Computed values

## ZnLi2GeO4 (space group #7)
r2SCAN+rVV10 results
magnetization M: 0.00 μ_B/atom

## AgNbMoO6 (space group P21)
r²SCAN results
magnetization M: 0.00 μ_B/atom

## CdHgMg (space group #99)
r²SCAN results
magnetization M: 0.00 μ_B/atom

## Pb4BaS5 (space group #166)
r2SCAN+rVV10 results
magnetization M: 0.00 μ_B/atom

## Cs2BrClF2 (space group #63)
r²SCAN results
magnetization M: 0.00 μ_B/atom

## 2H-WSeS
r²SCAN results
magnetization M: 0.00 μ_B/atom

## AgC4N3 (space group #46)
r²SCAN results
magnetization M: 0.00 μ_B/atom

## Pb2Mg4CaGe (space group #123)
GGA-PBEsol results
magnetization M: 0.00 μ_B/atom

## NbNa3O4 (space group #12)
r²SCAN results
magnetization M: 0.00 μ_B/atom

## PtLu6Cl10 (space group #2)
r2SCAN+rVV10 results
magnetization M: 0.00 μ_B/atom

## MoBiLuO6 (space group #29)
GGA-PBEsol results
magnetization M: 0.00 μ_B/atom

## Ti3Mo2Zn (space group P-3m1)
r²SCAN results
magnetization M: 0.00 μ_B/atom